{"compound": "Pt₄Ag₂Au₅", "space_group": "P-1", "method": "r2SCAN", "ωp [eV]": 5.16, "root-mean-square Fermi velocity [×10⁵ m/s]": 6.82, "ρ·λ [×10⁻¹⁶ Ω m²]": 13.8, "minimum plasma energy ħω_p [eV]": 4.54, "highest plasma frequency ωp in any direction [eV]": 5.59, "ρ × λ (best axis) [×10⁻¹⁶ Ω m²]": 11.7}
{"compound": "LaZnAsSe", "space_group": "R-3m", "method": "HSE06", "calculated VBM–CBM gap [eV]": 0.89}
{"compound": "MgAg₃Zn₄", "space_group": "Immm", "method": "r2SCAN", "volume-specific absorption cross-section σ_abs/V of a small sphere in H₂O (400–700 nm) [μm²/μm³]": 12, "volume-specific absorption cross-section σ_abs/V of a small sphere in H₂O (700–1350 nm) [μm²/μm³]": 2.4}
{"compound": "La3Ni4Cu2", "space_group": "C2/m", "method": "r2SCAN", "real part of the dielectric function at 633 nm": -2.0, "ε″(633 nm)": 24}
{"compound": "La₂Rh₃IrGe₄", "space_group": "P-4m2", "method": "r2SCAN", "n(Ir 5d) per atom summed over filled states": 8.0, "occupied Ir 5d band centre relative to EF [eV]": -3.36, "n(Ge 4s) per atom summed over filled states": 1.3, "occupied Ge 4s band centre relative to EF [eV]": -9.52, "n(Ge 4p) per atom summed over filled states": 2.7, "occupied Ge 4p band centre relative to EF [eV]": -3.79}
{"compound": "CsCe(CO3)2", "space_group": "C2/c", "method": "HSE06", "calculated direct band gap [eV]": 4.44}
{"compound": "magnesium selenide", "space_group": "R-3m", "method": "r2SCAN+rVV10 shifted to the HSE06 gap", "absorption threshold for vertical transitions at α = 1 μm⁻¹ [eV]": 3.54, "calculated onset energy in excess of the band gap Eg [eV]": 0.20, "absorption threshold for vertical transitions at α = 10 μm⁻¹ [eV]": 4.62, "direct optical absorption coefficient α at λ = 589 nm [per μm]": 0.00, "η_max of an ideal 0.5 μm thick solar cell (direct transitions only) [%]": 1.0}
{"compound": "C₇H₇MgNO₆", "space_group": "C2/c", "method": "r2SCAN+rVV10", "hole effective mass along [010] [mₑ]": 2.7, "a-axis hole mass mh,a [mₑ]": 5.7}
{"compound": "Sc4AuC2Bi", "space_group": "P-6m2", "method": "r2SCAN", "density of states at the Fermi energy including spin-orbit interaction [per eV per atom]": 0.40}
{"compound": "Co₂Cu", "space_group": "P-3m1", "method": "r2SCAN", "hyperbolic window width [eV]": 0.00, "average interband dielectric loss factor ε″ over the 800–2500 nm band": 30}
{"compound": "ordered Ba₀.₅Ca₀.₅As", "space_group": "P-62m", "method": "r2SCAN+rVV10", "me* in the ab plane [mₑ]": 4.3, "c-axis electron effective mass [mₑ]": 0.10}
{"compound": "CeCmBr₆", "space_group": "Amm2", "method": "HSE06", "calculated VBM–CBM gap [eV]": 3.82}